tetragonal HfO2:La,Ta (P42/nmc, 6.25% La and 6.25% Ta relative to all cations), stress-free, one quasi-random Hf28La2Ta2O64 cell; r2SCAN+rVV10 (remark: the tetragonal cell is distorted, and is tetragonal only on average); ECN of La: 7.5; average length of bonds to La: 2.412 Å; ECN of Hf: 6.5; average length of bonds to Hf: 2.131 Å; ECN of Ta: 5.7; average length of bonds to Ta: 2.002 Å
P42/nmc-phase Hf0.5Zr0.5O2 with 6.25% La cation substitution, charge-compensated by vacancies on 1.56% of O sites, plus uncompensated vacancies on another 3.12% of O sites, stress-free, one quasi-random Hf15Zr15La2O61 cell; r2SCAN+rVV10 (remark: the tetragonal cell is distorted, and is tetragonal only on average); ECN of La: 7.2; average length of bonds to La: 2.426 Å; ECN of Hf: 6.4; average length of bonds to Hf: 2.127 Å; ECN of Zr: 6.5; average length of bonds to Zr: 2.157 Å
antipolar orthorhombic (Pbca) Hf0.5Zr0.5O2 with La on 6.25% of the cation sites and compensating vacancies on 1.56% of the O sites, clamped to the polar phase's (001) plane at +1% biaxial strain, in its own lowest orientation, one quasi-random Hf15Zr15La2O63 cell; r2SCAN+rVV10; ECN of La: 6.5; average length of bonds to La: 2.394 Å; ECN of Hf: 6.8; average length of bonds to Hf: 2.139 Å; ECN of Zr: 6.6; average length of bonds to Zr: 2.151 Å
ZrO2:La,Ti (P21/c monoclinic), La on 6.25% and Ti on 3.12% of cation sites, compensating vacancies on 1.56% of O sites, stress-free, one quasi-random Zr29La2TiO63 cell; r2SCAN+rVV10; ECN of La: 6.7; average length of bonds to La: 2.375 Å; ECN of Zr: 6.6; average length of bonds to Zr: 2.142 Å; ECN of Ti: 5.2; average length of bonds to Ti: 1.964 Å
La/Nb co-substituted ZrO2 (monoclinic, P21/c) with cation fractions of 6.25% and 6.25%, respectively, clamped to the polar phase's (001) plane at +2% biaxial strain, in its own lowest orientation, one quasi-random Zr28La2Nb2O64 cell; r2SCAN+rVV10; ECN of La: 6.7; average length of bonds to La: 2.359 Å; ECN of Zr: 6.6; average length of bonds to Zr: 2.141 Å; ECN of Nb: 6.0; average length of bonds to Nb: 2.028 Å
La,Ga-codoped polar orthorhombic (Pca2_1) ZrO2 with La on 6.25% and Ga on 6.25% of the cation sites and compensating vacancies on 3.12% of the O sites, stress-free, one quasi-random Zr28La2Ga2O62 cell; r2SCAN+rVV10 (remark: the polar phase is strongly distorted); ECN of La: 7.3; average length of bonds to La: 2.427 Å; ECN of Zr: 6.3; average length of bonds to Zr: 2.134 Å; ECN of Ga: 4.6; average length of bonds to Ga: 1.940 Å
3.12 cat.% La + 3.12 cat.% Gd co-doped tetragonal Hf0.5Zr0.5O2 (P42/nmc) with compensating O vacancies on 1.56% of O sites, stress-free, one quasi-random Hf15Zr15LaGdO63 cell; r2SCAN+rVV10 (remark: the tetragonal cell is distorted, and is tetragonal only on average); ECN of La: 7.6; average length of bonds to La: 2.467 Å; ECN of Hf: 6.5; average length of bonds to Hf: 2.128 Å; ECN of Zr: 6.7; average length of bonds to Zr: 2.153 Å
La/F co-doped o-HfO2 (nonpolar Pbcn, La on 6.25% of cation sites, F on 3.12% of anion sites), stress-free, one quasi-random Hf30La2O62F2 cell; r2SCAN+rVV10; ECN of La: 5.9; average length of bonds to La: 2.358 Å; ECN of Hf: 5.8; average length of bonds to Hf: 2.081 Å; ECN of O: 2.8; average length of bonds to O: 2.084 Å
12.5 cat.% La + 6.25 cat.% Ce co-doped tetragonal HfO2 (P42/nmc) with compensating O vacancies on 3.12% of O sites, stress-free, one quasi-random Hf26La4Ce2O62 cell; r2SCAN+rVV10 (remark: the tetragonal cell is distorted, and is tetragonal only on average); ECN of La: 7.3; average length of bonds to La: 2.432 Å; ECN of Hf: 6.6; average length of bonds to Hf: 2.135 Å; ECN of Ce: 7.1; average length of bonds to Ce: 2.320 Å
perovskite SrTiO3 with 1 Sr replaced by La and 1 Ti by Al in a supercell of 4 formula units, lowest arrangement found, (001) film clamped to the lattice of SrVO3, space group P2; r2SCAN+rVV10 (remark: not checked against measurements; for one orientation of the dopants); ECoN(La): 10.9; maximum displacement d_max of La from its ideal site: 0.09 Å; mean Ti–X distance (X = bonded atom): 1.943 Å; shortest Ti–ligand distance: 1.927 Å; ECoN(Ti): 6; maximum displacement d_max of Ti from its ideal site: 0.03 Å
polar orthorhombic (Pca21) HfO2 with La on 6.25% of the cation sites, Ce on 3.12% of the cation sites and compensating vacancies on 1.56% of the O sites, stress-free, one quasi-random Hf29La2CeO63 cell; r2SCAN+rVV10; ECN of La: 6.6; average length of bonds to La: 2.392 Å; ECN of Hf: 6.6; average length of bonds to Hf: 2.131 Å; ECN of Ce: 6.8; average length of bonds to Ce: 2.273 Å
La/Ta co-substituted HfO2 (monoclinic, P21/c) with cation fractions of 6.25% and 6.25%, respectively, clamped to the polar phase's (001) plane at 0% biaxial strain, in its own lowest orientation, one quasi-random Hf28La2Ta2O64 cell; r2SCAN+rVV10; ECN of La: 6.6; average length of bonds to La: 2.346 Å; ECN of Hf: 6.7; average length of bonds to Hf: 2.128 Å; ECN of Ta: 6.5; average length of bonds to Ta: 2.043 Å